{"compound": "CoPdNi2", "space_group": "P4/mmm", "system": "(110) surface, 3.6 Å film", "method": "vdW-DF2", "density of states N(E) averaged over approximately E_F ± 0.2 eV [states/eV per atom]": 1.412, "largest local magnetic moment (spin contribution) [μB]": 1.876}
{"compound": "CaNiSi3", "space_group": "I4mm", "method": "BLYP", "density of states N(E) averaged over approximately E_F ± 0.2 eV [states/eV per atom]": 0.293}
{"compound": "(11-20) La2SbSe surface", "space_group": "#166", "system": "4.4 Å slab", "method": "HSEsol", "remark": "doubtful", "density of states N(E) averaged over approximately E_F ± 0.2 eV [states/eV per atom]": 0.577}
{"compound": "V3Ga2", "system": "(100) surface slab, ~10 Å thick", "method": "HISS", "density of states N(E) averaged over approximately E_F ± 0.2 eV [states/eV per atom]": 0.491}
{"compound": "(001) BaPdIn surface", "space_group": "#12", "system": "17.1 Å slab", "method": "HISS", "density of states N(E) averaged over approximately E_F ± 0.2 eV [states/eV per atom]": 0.529}
{"compound": "YIrZn", "space_group": "Cmcm", "system": "(100) surface, 6.2 Å film", "method": "DFT (LDA)", "density of states N(E) averaged over approximately E_F ± 0.2 eV [states/eV per atom]": 0.483}
{"compound": "(100) CaPd4In2 surface", "space_group": "#136", "system": "7.8 Å slab", "method": "DFT-r2SCAN", "remark": "doubtful", "density of states N(E) averaged over approximately E_F ± 0.2 eV [states/eV per atom]": 0.464}
{"compound": "CoCu2", "space_group": "#187", "method": "DFT-HSE06", "density of states N(E) averaged over approximately E_F ± 0.2 eV [states/eV per atom]": 0.277, "spin polarization P close to the Fermi level [%]": -14.84, "largest local magnetic moment (spin contribution) [μB]": 2.086}
{"compound": "(001) PdAu2Sn2 surface", "space_group": "#15", "system": "6.6 Å slab", "method": "DFT-r2SCAN", "remark": "doubtful", "density of states N(E) averaged over approximately E_F ± 0.2 eV [states/eV per atom]": 0.357}
{"compound": "(11-20) BaSr2Mg2In2 surface", "space_group": "#166", "system": "7.8 Å slab", "method": "DFT-PBEsol", "density of states N(E) averaged over approximately E_F ± 0.2 eV [states/eV per atom]": 1.053}
{"compound": "IrSn4", "space_group": "P4/nbm", "system": "(100) surface, 6.3 Å film", "method": "DFT-PBEsol", "density of states N(E) averaged over approximately E_F ± 0.2 eV [states/eV per atom]": 0.539}
{"compound": "(10-10) WPt5 surface", "space_group": "#155", "system": "6.9 Å slab", "method": "DFT (LDA)", "density of states N(E) averaged over approximately E_F ± 0.2 eV [states/eV per atom]": 0.973}
{"compound": "(10-10) Mg3Y3IrPt2 surface", "space_group": "#189", "system": "18.9 Å slab", "method": "DFT-r2SCAN", "density of states N(E) averaged over approximately E_F ± 0.2 eV [states/eV per atom]": 0.659}
{"compound": "LaYIrGa", "space_group": "Amm2", "system": "(010) surface, 6.2 Å film", "method": "BLYP", "density of states N(E) averaged over approximately E_F ± 0.2 eV [states/eV per atom]": 0.891}
{"compound": "scandium digermanide (ScGe2)", "space_group": "#63", "method": "optB86b-vdW", "density of states N(E) averaged over approximately E_F ± 0.2 eV [states/eV per atom]": 0.383}
{"compound": "(100) Sc5SiSe4 surface", "space_group": "#87", "system": "4.3 Å slab", "method": "DFT-r2SCAN", "density of states N(E) averaged over approximately E_F ± 0.2 eV [states/eV per atom]": 0.527}